W(110) (clean surface), surface W atom (bonded to 10 W, and to Mo and Cl of the adsorbate; level with the adsorbate-free surface's top heavy atom; one of 2 alike) beside the adsorbed product of the step MoCl5 → MoCl4* + Cl*, coverage 0.88 per nm²; r²SCAN ΔSCF on r²SCAN+rVV10 geometries (remark: its lab check passed, but had no case like this; the product may have lower forms); W 4f7/2 XPS peak position on a Fermi-referenced binding-energy scale calibrated with one measured line 31.17 eV; W 4f7/2 relative binding energy (substrate line set to zero) -0.22 eV; initial-state term of ΔEB(W 4f7/2) relative to the substrate line -0.18 eV; final-state term of ΔEB(W 4f7/2) relative to the substrate peak -0.04 eV
gas-phase dissociative ionization e⁻ + ZnEt2(thf) → ZnEt(thf)⁺ + C2H5 + 2 e⁻, thf: tetrahydrofuran; PBE0-D3(BJ)//ωB97X-D3(BJ) (remark: not checked against measurements); thermochemical onset at 0 K 7.64 eV
hydroxyl-terminated α-Al2O3(0001), 15.3 bridging OH per nm², reaction O-H* + O-Mg(C5H5)* → (O)2Mg* + CpH (later ligand exchange; following O-H* + MgCp2 → O-Mg(C5H5)* + CpH; the grafted Mg is bonded to one O and two OH of the surface), 1.37 nm² cell; r²SCAN+rVV10 (remark: this method missed its lab check on barriers); activation energy barrier (Ea) 0.87 eV; reverse barrier from the adsorbed products 0.08 eV; overall reaction barrier, maximum energy rise from any state to a subsequent state, including product desorption 1.69 eV
the gas-phase reaction Cr(CO)5(PF3) → Cr(CO)5 + PF3; a collision-limit estimate on ωB97M(2)//PBE0-D3(BJ) (remark: not checked against measurements); log10 of the upper limit to the high-pressure-limit rate constant (s⁻¹) at 200 °C -2.3; log10 of the upper limit to the high-pressure-limit rate constant (s⁻¹) at 300 °C 1.3; log10 of the upper limit to the high-pressure-limit rate constant (s⁻¹) at 400 °C 3.8
beta-Si3N4, N antisite on the Si site, net spin 1 μB at charge +2 and 0 μB at charge +1; DFT-r2SCAN (remark: a lower electronic state was found; one charge would lose its carrier to a band; such energies were too low in their lab check); vertical photoluminescence energy for electron capture at charge +2 3.99 eV; vertical absorption energy for exciting a valence band electron to the defect at charge +2 1.00 eV
intermediate in the aqueous cleavage of the Si-O bond of Si(OSiH3)(CH3)2-OSiH3 (a cluster model of a low-k organosilicate) by HF, 3 further explicit waters, etchant at 1 mol/L, associative path; at this point: adduct; ωB97M-V/SMD//B3LYP-D4; WBI(Si–O_leaving) 0.65; IAO-derived charge of the silicon center 1.69 e; IAO-derived partial atomic charge on the O being displaced -0.98 e; Si-F WBO (newly formed bond) 0.43
dissociation of adsorbed CH3 into adsorbed CH2 and H on Mo(110) with 7.1 preadsorbed CH3 per nm², 1.12 nm² cell; harmonic transition-state theory on optB88-vdW//rev-vdW-DF2 (remark: the same calculation in rev-vdW-DF2 missed its lab check on clean surfaces' barriers; the layer rearranges into a higher form than its reference, and a lower one may exist); log10 of the site-normalized backward rate constant in s⁻¹ at unit coverages, 300 °C 5.1
the reaction NH2* + O* → NH* + OH* on Si-terminated Mo3Si(110); rev-vdW-DF2 (remark: not checked against measurements); energy of reaction with all species adsorbed separately 0.36 eV
(2×1)-reconstructed Si(100) carrying one F on every dimer atom, etch step F2(g) → F (on a further Si) + F (on its neighbour Si and the site's own Ge), with the surface's Si-Ge (the named bond) parted (the first reaction of F2 near the Ge-Si back bond of (*Si)2(*SiF)GeF; Ge in place of the reacting Si atom), 1.18 nm² cell; rev-vdW-DF2//r²SCAN+rVV10 (remark: not checked against measurements); adsorption energy before reaction (negative if bound) -0.13 eV; product energy with respect to the separated reactants -5.36 eV
fifth transition state in the aqueous cleavage of the Si-N bond of Si(NH2)2F-N(SiH3)2 (a cluster model of silicon nitride) by water, 3 further explicit waters, in pure water, associative path; at this point: H transfer; B3LYP-D4/C-PCM; Si-N bond distance (bond to the leaving group) 1.953 Å; magnitude of the imaginary frequency ν‡ 333 1/cm
second intermediate formed during Si–N scission of the Si3N4 model cluster Si(OH)3-NHSiH3 by HF2⁻ in water, 3 further explicit waters, etchant at 1 mol/L, associative path; at this point: adduct; ωB97M-V/SMD//B3LYP-D4; WBI(Si–N_leaving) 0.41; IAO-derived charge of the silicon center 1.90 e; IAO-derived partial atomic charge on the N being displaced -0.95 e; Si-F WBO (newly formed bond) 0.51
thermal ALD of CoAl on Al/Co-terminated CoAl(110) from Co(Me-amd)2, then AlH3(N(CH3)3), doses: 10 Pa for 2 s then 100 Pa for 10 s, with 5 s purges, Me-amd: N,N'-dimethylacetamidinate; a mean-field microkinetic model on RPBE//rev-vdW-DF2 (worse than guessing on published processes) (remark: this model missed its lab check; the model has no sink for the precursor's carbon, so any that stays limits growth; the cycles deposit an excess of the co-reactant's metal; the co-reactant alone keeps depositing its own metal); net growth per cycle (GPC) of Al at 200 °C 31000 atoms/nm²; net growth per cycle (GPC) of Co at 200 °C 0.0076 atoms/nm²; net growth per cycle (GPC) of Al at 300 °C 2.1e+06 atoms/nm²; net growth per cycle (GPC) of Co at 300 °C 0.00 atoms/nm²; net growth per cycle (GPC) of Al at 400 °C 1.1e+07 atoms/nm²; net growth per cycle (GPC) of Co at 400 °C 0.00 atoms/nm²
Ti (space group P63/mmc), vacancy-trapped hydrogen; RPBE on rescaled r²SCAN geometries (remark: not checked against measurements); base-10 logarithm of the number of vacancies per host atom needed to bind half of the hydrogen atoms at 100 °C -3.9; base-10 logarithm of the number of vacancies per host atom needed to bind half of the hydrogen atoms at 400 °C -2.4; base-10 logarithm of the number of vacancies per host atom needed to bind half of the hydrogen atoms at 800 °C -1.7
a-SiO2 with 4.1 F/nm², reaction RuO4 → RuO4* (with its Ru=O added across a bond of the surface's Si, which opens), 1.45 nm² cell, gas at 10 Pa; transition-state theory on r²SCAN+rVV10 (remark: this method missed its lab check on sticking probabilities; a higher saddle may lie on the way; an unconfirmed saddle; one patch of a glass that a learned potential made; the product is barely a minimum; the slab has a lower form; with estimated vibrations); log10 of the back-reaction rate constant in s⁻¹ at 250 °C 12.6
Lu-doped wurtzite AlN with Lu on 33.3% of cation sites, (0001) film at +3% biaxial strain, one quasi-random Al32Lu16N48 cell, lowest unconstrained path found for polarization reversal in 48 formula units; DFT-PBEsol (remark: not checked against measurements); polarization reversal barrier 41.5 meV per formula unit
the reaction Ru(CH2)Cp(CO)2* → RuCp(CO)2* + CH2* on Ru(0001); RPBE//rev-vdW-DF2; activation energy (Ea) relative to the adsorbed reactant state 0.04 eV
reaction Ni(iPr-amd)* → Ni(CH3CH(CH3)NC(CH2)NCH(CH3)CH3)* + H* on Si-terminated NiSi2(111), iPr-amd: N,N'-diisopropylacetamidinate; harmonic transition-state theory on r²SCAN+rVV10//rev-vdW-DF2 (remark: the same calculation in rev-vdW-DF2 missed its lab check on barriers; the barrier may be too low, as DFT didn't follow the whole path); log10(kf/s⁻¹) at 200 °C -2.0; log10(kf/s⁻¹) at 300 °C 0.6; log10(kf/s⁻¹) at 400 °C 2.4; log10 of the site-normalized backward rate constant in s⁻¹ at unit coverages, 300 °C 6.0
GaF3 in amorphous form, reaction Ga* + 3 F* + Hacac(g) → Ga vacancy + GaF2(acac)(g) + HF(g) at a top Ga atom (originally bonded to 5 F), 1.39 nm² cell; rev-vdW-DF2//r²SCAN+rVV10 (remark: r2SCAN+rVV10 missed its lab check on which materials etch; one site of one small amorphous model); overall reaction energy per atom removed 1.54 eV
the reaction Rh(CH3CH(CH2)CH3)Cl2* → Rh(CH3C(CH2)CH3)Cl2* + H* on Al/Rh-terminated RhAl(110); r²SCAN+rVV10//rev-vdW-DF2 (remark: this method puts whole depositions too far uphill); energy of reaction with all species adsorbed separately -0.49 eV
the gas-phase dissociation CFBrI → CFBr + I; B2GP-PLYP-D3(BJ)//ωB97X-D3(BJ) (remark: not checked against measurements); bond dissociation energy (BDE) at 0 K 1.38 eV
adsorbate-free β-Ga2O3(010), surface Ga atom (bonded to 3 O, and to O of the adsorbate; 0.1 Å below the adsorbate-free surface's top heavy atom; Ga-O 1.76 to 1.87 Å, Ga-adsorbate O 1.92 Å) beside reacted acetic acid (split into C2H3O2 (on Ga) and H (on O)), coverage 0.73 per nm²; r²SCAN ΔSCF on r²SCAN+rVV10 geometries (remark: its lab check passed, but had no case like this; the surface is metastable, as it has a lower form; other products may be lower); Ga 2p3/2 relative binding energy (substrate line set to zero) -0.11 eV; initial-state term of ΔEB(Ga 2p3/2) relative to the substrate line -0.21 eV; final-state term of ΔEB(Ga 2p3/2) relative to the substrate peak 0.10 eV
amorphous In-Ga-Zn oxide (In:Ga:Zn = 1:1:2), O atom (bonded to 1 In and 2 Ga; 3.03 Å from the defect) at an O vacancy holding two H (charge 0; as two H on metals; the missing O was bonded to 1 In, 1 Ga and 2 Zn; nearest metals In at 1.9 Å, Zn at 2.4 Å, Zn at 2.4 Å, Ga at 2.7 Å and Zn at 3.4 Å); DFT-r2SCAN (remark: such values missed their lab check; a learned potential made the glass; includes a lasting rearrangement of the glass); ¹⁷O NMR quadrupolar coupling parameter C_Q 5.73 MHz; asymmetry parameter of the nuclear quadrupole interaction 0.52
first transition state in the aqueous oxidation of the Ge-Si bond of Ge(SiH3)(OH)2-SiH3 (a cluster model of SiGe) by HO2⁻, 4 further explicit waters, etchant at 1 mol/L, multistep oxidation; at this point: Si-O forms; ωB97M-V/SMD//B3LYP-D4; WBI(Ge–Si_leaving) 0.93; IAO-derived charge of the germanium center 0.81 e; IAO-derived partial atomic charge on the Si being displaced 0.49 e
polar orthorhombic (Pca21) HfO2 with Ba on 3.12% of the cation sites and Nb on 6.25% of the cation sites, stress-free, one quasi-random Hf29Nb2BaO64 cell; r²SCAN+rVV10; crystal density 10.109 g/cc; effective infrared-active mode frequency 296 1/cm